crystal  space group  case  theory  remark  result
a free-standing (110) film of 6 cation layers cut from tetragonal (P42/nmc) HfO2  -  indexed on a 3.6 × 3.6 × 5.2 Å cell, with 1 × (O added as a peroxide) on each face per 26 Å² cell  HSE06 on r2SCAN+rVV10 geometries  not checked against measurements; it may have no barrier to the lower form; only metastable; the k-mesh can miss a band edge  EA (bulk band edge, mean of both faces) 2.51 eV
3-atom tantalum cluster supported on monolayer PtSe₂ in the 1T phase  -  putative ground state, reactive adsorption included  DFT-PBEsol  the same calculation in r2SCAN+rVV10 missed its lab check; an atom lies within the surface; it reacts with the surface, and a lower structure may well be missing  Eb/n relative to isolated adatoms (positive = attractive) 1.12 eV; E_f/atom, referenced to the bulk metal -0.07 eV; per-atom atomization energy of the supported cluster, to free atoms and the bare surface 9.00 eV
Si₃₆N₂₂C₂₈H₅₄ model of a-SiCN:H at 39 at% H  -  reaction Si-CH3 + HF → Si-F + CH4 of one molecule with one Si-CH3 bond, unreacted molecule beside one 1.86 Å bond chosen for a low-energy saddle point, where the attacked Si has 2 N and 2 C neighbours and the leaving C has 3 H and 1 Si, its other bonds lying at 110°, 111° and 112° to this one  r2SCAN+rVV10  the glass is a bond-switching model  Bader atomic charge Q of the attacked silicon centre 2.98 e; net Bader charge on the departing C -0.76 e; partial charge (Bader) on the molecule's F -0.79 e; transferred-H Bader charge 0.72 e
gas-phase reaction [AlI3]2 → 2 AlI3  -  -  PBE0-D3(BJ)  -  298 K dissociation enthalpy 116.2 kJ/mol; reaction entropy at 298 K and 1 bar 180 J/(mol K)
OH-terminated amorphous SiO₂ (4.1 OH nm⁻²)  -  reaction O-H* + WCl5 → O-WCl4* + HCl at a full inhibitor layer of bis(dimethylamino)dimethylsilane (bound by SiMe2(NMe2)2 + H* → SiC4H12N* + C2H7N; 2.1 per nm²), supercell area of 1.45 nm²  r2SCAN+rVV10  not checked against measurements; an unconfirmed saddle; one patch of a glass that a learned potential made; the slab has a lower form  transition-state energy relative to the separated reactants 0.01 eV; activation energy Ea referenced to the adsorbed state 1.12 eV; change in transition-state energy due to the inhibitor (inhibited − uninhibited, most favorable site on each) 0.56 eV
the aqueous cleavage of the Si-O bond of Si(CH3)2(OH)-OSi(OH)3 (a cluster model of a low-k organosilicate) by H3PO4  -  3 further explicit waters, etchant at 1 mol/L, direct path with no adduct  ωB97M-V/SMD//B3LYP-D4  this method missed its lab check; a structure keeps a stray imaginary mode  ΔG(separated reactants → reactant complex) at 25 °C 6.7 kJ/mol
rutile SnO₂  P4₂/mnm  gallium–niobium complex (Ga_Sn–Nb_Sn), charge 0, atom: Nb with 6 O at 1.92 to 2.08 Å, part of the defect  DFT-r2SCAN  -  net Bader charge on Nb in the ground state 2.88 e
N₂/cubic TaN(100) adsorption system (bare surface, distorted)  -  adsorbed without dissociation, 0.65/nm²  r2SCAN+rVV10  the thin slab distorts; the surface is metastable, as it has a lower form  substrate deformation energy E_def,sub 0.96 eV; E_def(adsorbate) 0.68 eV; E_int between the deformed adsorbate and surface -2.33 eV; E_ads,nl (nonlocal dispersion part of the adsorption energy) -0.17 eV; zero-point energy change upon adsorption (ΔZPE) 0.06 eV; highest-frequency harmonic mode of the adsorbate 1584 cm^-1